Computed values

Al_In with added H near the a-HfO2/a-In3GaZn2O8 interface, 3.3 Å into the a-In3GaZn2O8 from interface 1
functional: r²SCAN
remark: one site in one model; not checked against measurements
binding energy (positive if bound) relative to interstitial H 6.3 Å into the amorphous In3GaZn2O8, Fermi level at the VBM of amorphous In3GaZn2O8: -0.10 eV
H binding energy relative to interstitial H 6.3 Å into a-In3GaZn2O8, positive if bound, E_F at midgap of a-In3GaZn2O8: -0.10 eV
H dissociation energy to interstitial H 6.3 Å into a-In3GaZn2O8, E_F at the CBM of a-In3GaZn2O8: -0.10 eV